monoclinic CuF2 was studied in r²SCAN, where its magnetization M equals 0.0 μB per atom.

Ta2Cr2C3 [C2/m] was studied in r²SCAN, where its magnetization M equals 0.0 μB per atom.

Within r2SCAN+rVV10, Pd2N2F3 [C2/m] is found to have a magnetization M of 0.0 μB per atom.

Within r²SCAN, MnPt3O6 [Cmmm] is found to have a magnetization M of 0.0 μB per atom.

Within r2SCAN+U, Ruddlesden–Popper Sr4Cr3O10 is found to have a magnetization M of 0.0 μB per atom.

MnV2Br6 [C2/m] was studied in r2SCAN+U+rVV10, where its magnetization M equals 0.0 μB per atom.

Within r²SCAN, YbCoC2 [Amm2] is found to have a magnetization M of 0.2 μB per atom.

Ca3Ni2O7 [Cmc2_1] was studied in r²SCAN, where its magnetization M equals 0.0 μB per atom.

Fe2Ga2S5 [P6_3/mmc] was studied in r2SCAN+rVV10, where its magnetization M equals 0.0 μB per atom.

AgCuNi2F8 [Cmmm] was studied in r²SCAN, where its magnetization M equals 0.2 μB per atom.

Within r2SCAN+rVV10, MgV8O20 [Pm] is found to have a magnetization M of 0.1 μB per atom.

Within r²SCAN, TiNbO4 [Cm] is found to have a magnetization M of 0.0 μB per atom.